First-principles data

We ran HISS on a Hg dopant on a Hf site (Hg_Hf) in monoclinic hafnium oxide [P2_1/c] (net magnetization 0 μB (q = +2), 1 μB (q = +1)) and found that its mass-weighted displacement ΔQ between the charge states (+2/+1) is 3.39 amu^½ Å and its largest displacement of an atom between the charge states (+2/+1) is 0.19 Å.

When a C atom (bonded to 2 N, and to Si of the surface) of intact adsorbed 1,3-dimethylimidazol-2-ylidene on am-SiO2 with a surface concentration of 4.1 Si-CH3 moieties per nm² (coverage = 0.69/nm2) is calculated with r2SCAN ΔSCF on r2SCAN+rVV10 geometries (remark: its lab check passed, but had no case like this; one small patch, and a learned potential made the glass), the core-level C 1s binding energy (from the vacuum level of the adsorbate-free surface, calibrated to one measured line) is 291.42 eV.

We ran rev-vdW-DF2 on the reaction NH3* → NH2* + H* on Mo(110) precovered with 8.9 Cl per nm² (1.12 nm² cell) (remark: the barrier may be too high, as the path starts above the reactants' lowest state) and found that its N-H distance in the transition state (breaking bond) is 1.33 Å, its magnitude of the transition state's imaginary frequency (rigid slab) is 1265 cm-1, its net Bader charge on the adsorbate in the transition state is -0.27 e and its zero-point correction to the forward barrier is -0.17 eV.

When Zn on Ga's site next to Zn on Ga's site in InGaZnO4 [P2/m] (with its cations ordered, in its lowest form at each charge) is calculated with HSE06 (remark: the supercell may bias an open shell's anisotropy; not checked against measurements), the change in formation energy at a hydrostatic volume change of -1.5% (charge +1, Fermi level at the valence band top) is 169 meV, the change in formation energy at a hydrostatic volume change of +1.5% (charge +1, Fermi level at the valence band top) is -175 meV, the change in formation energy at -2% biaxial strain in the (001) plane (charge +1, Fermi level at the valence band top) is 150 meV, the change in formation energy at +2% biaxial strain in the (001) plane (charge +1, Fermi level at the valence band top) is -85 meV, the change in formation energy at -1% strain under uniaxial stress along [100] (charge +1, Fermi level at the valence band top) is 7 meV and the change in formation energy at +1% strain under uniaxial stress along [100] (charge +1, Fermi level at the valence band top) is -7 meV.

When (2,4-dimethylpentadienyl)(ethylcyclopentadienyl)ruthenium adsorbed on bare Ru(0001) (1.01 nm² cell) is calculated with rev-vdW-DF2//r2SCAN+rVV10 (remark: this method missed its lab check on desorption; crowded by its periodic images; the adsorbed molecule has a nearly broken bond), the molecular adsorption energy (negative if bound) is -2.71 eV.

We ran PBEsol (partly with r2SCAN force constants) + T-matrix and Boltzmann transport on a Te substitutional (Te_Si) in Si (silicon) (defects of charge +2 at 1 × 10²⁰ cm⁻³, no scattering by free electrons or holes) (remark: the same calculation in r2SCAN missed its lab check on dopants that give free carriers) and found that its reduction of the lattice thermal conductivity at 300 K is 55 % and its added thermal resistivity at 300 K is 9.3 m K/kW.

We ran transition-state theory on r2SCAN+rVV10 on the reaction C3H9OSi* + H2 → C3H10OSi + H* at a full inhibitor layer of chlorotrimethylsilane (bound by SiMe3Cl + H* → SiC3H9* + HCl; 2.7 per nm²) on a-Al2O3 (7.2 OH/nm²) (1.11 nm² surface unit cell, gas-phase pressure of 10 Pa) (remark: this method missed its lab check on layers' densities and losses; one patch of a glass that a learned potential made; the slab has a lower form) and found that its Arrhenius activation energy of the reaction from the adsorbed state (250 °C) is 1.68 eV, its log10 of the prefactor of the reaction from the adsorbed state in s⁻¹ (250 °C) is 11.4, its log10 of the rate constant of the reaction from the adsorbed state in s⁻¹ (250 °C) is -4.8 and its log10 of the reaction probability per collision (250 °C) is -19.6.

When Li on Ga's site in wurtzite GaN [P63mc] (charge -2, no free-carrier scattering, 1e20 defects/cm³) is calculated with r2SCAN + T-matrix and Boltzmann transport (remark: this method missed its lab check on dopants that give free carriers), the mean phonon-defect scattering rate from the mass change alone (1 THz) is 0.035 ns⁻¹, the mean phonon-defect scattering rate from the mass change alone (1.5 THz) is 0.17 ns⁻¹, the mean phonon-defect scattering rate from the mass change alone (2 THz) is 0.51 ns⁻¹, the mean phonon-defect scattering rate from the mass change alone (3 THz) is 2.3 ns⁻¹, the mean phonon-defect scattering rate from the mass change alone (4 THz) is 7.1 ns⁻¹ and the mean phonon-defect scattering rate from the mass change alone (6 THz) is 45 ns⁻¹.